DFT results

reaction Ru(cymene)(chd)(g) + 21 H2(g) → Ru(s) + 16 CH4(g), chd: 1,3-cyclohexadiene, cymene: p-cymene by ωB97M(2) with measured sublimation enthalpies (remark: the same calculation in ωB97M-V missed its lab check) => reaction enthalpy at 298 K -13.91 eV
reaction Mo(N(CH3)2)4(g) + 4 HI(g) → Mo(s) + 2 CH3NCH2(g) + 4 CH3I(g) + 2 NH3(g) by CCSD(T) with measured sublimation enthalpies => reaction enthalpy at 298 K -1.13 eV
reaction Rh(acac)(CO)2(g) → Rh(s) + CH2CO(g) + C2H2(g) + 3 CO(g) + 3/2 H2(g), acac: acetylacetonate by ωB97M(2) with measured sublimation enthalpies (remark: the same calculation in ωB97M-V missed its lab check) => reaction enthalpy at 298 K 5.41 eV